Simulation summary

LAK on r²SCAN geometries gives an In atom (bonded to 5 O; 3.37 Å from the defect) at an O vacancy (charge +2; the missing O was bonded to 3 In and 1 Ga; nearest metals In at 2.0 Å, In at 2.4 Å, In at 2.7 Å, Ga at 2.9 Å and In at 3.2 Å) in amorphous phase of In-Ga-Zn-O with 4:2:3 cation stoichiometry (remark: such values missed their lab check, which had only other elements; a learned potential made the glass) a ¹¹⁵In nuclear quadrupole coupling constant (C_Q) of -252 MHz. r²SCAN predicts that an In atom (bonded to 5 O; 3.03 Å from the defect) at interstitial H (charge -1; as H on metal; nearest metals Ga at 1.7 Å, Zn at 1.8 Å, Zn at 2.6 Å, In at 3.0 Å and Ga at 3.1 Å) in amorphous phase of InGaZnO4 (270 K/ps quench) (remark: such values missed their lab check, which had only other elements; a learned potential made the glass; usually not the lowest form at this charge; the sign means little, as η is near 1) has a ¹¹⁵In nuclear quadrupole coupling constant (C_Q) of 218 MHz and an EFG asymmetry parameter η of 0.97. r²SCAN gives an In atom (bonded to 6 O; 2.92 Å from the defect) at interstitial H (charge -1; as a hydroxyl; nearest metals In at 2.6 Å, In at 2.7 Å, In at 2.7 Å, In at 2.8 Å and In at 2.9 Å) in amorphous phase of In-Ga-Zn-O with 10:1:1 cation stoichiometry (remark: such values missed their lab check, which had only other elements; a learned potential made the glass; it may ionize in a larger cell; metals trap two of the electrons, and in HSE06 such forms are almost never as stable as charge +1) a ¹¹⁵In nuclear quadrupole coupling constant (C_Q) of 284 MHz and an EFG asymmetry parameter η of 0.66. HSE06 on r²SCAN geometries gives an In atom (bonded to 5 O at 2.04 to 2.36 Å) in amorphous phase of In-Ga-Zn-O with 2:1:1 cation stoichiometry (no defects, quench #4) (remark: such values missed their lab check, which had only other elements; a learned potential made the glass) a ¹¹⁵In nuclear quadrupole coupling constant (C_Q) of -346 MHz. LAK on r²SCAN geometries predicts that an In atom (bonded to 5 O and 1 H; to 6 O without the defect; 2.03 Å from the defect) at an O vacancy holding one H (charge +1; as H on metal; the missing O was bonded to 4 In; nearest metals In at 2.0 Å, In at 2.1 Å, In at 2.4 Å, In at 2.4 Å and In at 3.7 Å) in amorphous In2O3 (remark: such values missed their lab check, which had only other elements; a learned potential made the glass) has a ¹¹⁵In nuclear quadrupole coupling constant (C_Q) of 93 MHz. HSE06 on r²SCAN geometries predicts that an In atom (bonded to 5 O and 1 H; to 5 O without the defect; 2.04 Å from the defect) at an O vacancy holding one H (charge +1; as H on metal; the missing O was bonded to 3 In; nearest metals In at 2.0 Å, In at 2.1 Å, In at 2.2 Å, In at 3.7 Å and In at 3.7 Å) in amorphous In-Ga-O with In:Ga = 3:1 (remark: such values missed their lab check, which had only other elements; a learned potential made the glass; the sign means little, as η is near 1) has a ¹¹⁵In nuclear quadrupole coupling constant (C_Q) of -361 MHz. HSE06 on r²SCAN geometries gives an In atom (bonded to 5 O at 2.08 to 2.22 Å) in amorphous In-Ga-Zn oxide (In:Ga:Zn = 5:1:6) (defect-free, quenched sample 2) (remark: such values missed their lab check, which had only other elements; a learned potential made the glass) a ¹¹⁵In nuclear quadrupole coupling constant (C_Q) of -186 MHz. HSE06 on r²SCAN geometries gives an In atom (bonded to 5 O; 2.63 Å from the defect) at interstitial H (charge -1; as a hydroxyl; nearest metals Ga at 2.4 Å, Ga at 2.4 Å, In at 2.5 Å, In at 2.6 Å and Ga at 3.0 Å) in amorphous In-Ga oxide (In:Ga = 1:5) (remark: such values missed their lab check, which had only other elements; a learned potential made the glass; metals trap two of the electrons, and in HSE06 such forms are almost never as stable as charge +1; the sign means little, as η is near 1) a ¹¹⁵In nuclear quadrupole coupling constant (C_Q) of -294 MHz. r²SCAN predicts that an In atom (bonded to 5 O; 3.28 Å from the defect) at interstitial H (charge -1; as H on metal; nearest metals Zn at 1.7 Å, Zn at 1.8 Å, Zn at 1.9 Å, In at 3.3 Å and In at 3.3 Å) in amorphous phase of In-Ga-Zn-O with 5:1:3 cation stoichiometry (remark: such values missed their lab check, which had only other elements; a learned potential made the glass; usually not the lowest form at this charge) has a ¹¹⁵In nuclear quadrupole coupling constant (C_Q) of -274 MHz and an EFG asymmetry parameter η of 0.74. r²SCAN predicts that an In atom (bonded to 5 O; 2.82 Å from the defect) at an O vacancy (charge +2; the missing O was bonded to 3 In and 1 Zn; nearest metals Zn at 1.7 Å, In at 2.6 Å, In at 2.7 Å, In at 2.8 Å and Zn at 3.2 Å) in amorphous In-Zn-O with In:Zn = 1:3 (remark: such values missed their lab check, which had only other elements; a learned potential made the glass; includes a lasting rearrangement of the glass) has a ¹¹⁵In nuclear quadrupole coupling constant (C_Q) of 255 MHz and an EFG asymmetry parameter η of 0.54. LAK on r²SCAN geometries predicts that an In atom (bonded to 4 O; to 6 O without the defect; 2.59 Å from the defect) at an O vacancy (charge 0; the missing O was bonded to 3 In and 2 Zn; nearest metals In at 1.5 Å, Zn at 2.2 Å, Zn at 2.3 Å, In at 2.6 Å and In at 2.6 Å) in amorphous In-Zn oxide (In:Zn = 1:5) (remark: such values missed their lab check, which had only other elements; a learned potential made the glass) has a ¹¹⁵In nuclear quadrupole coupling constant (C_Q) of 103 MHz.